First-principles data

HfO2(-111) (monoclinic, clean surface), surface Hf atom (bonded to 6 O, and to O of the adsorbate; 0.9 Å below the adsorbate-free surface's top heavy atom; one of 2 alike) beside intact adsorbed CoCp(CO)2, surface coverage 0.76 nm⁻² | r2SCAN ΔSCF on r2SCAN+rVV10 geometries (remark: its lab check passed, but had no case like this; its calibration, in a metal, may not carry over; less sure, as electrons probably drifted into a level that the hole pulls down; less sure for a transition metal in a compound) | Hf 4f7/2 core-level binding energy (CLBE, from the surface's pre-adsorption vacuum level, aligned to one measured peak) 21.60 eV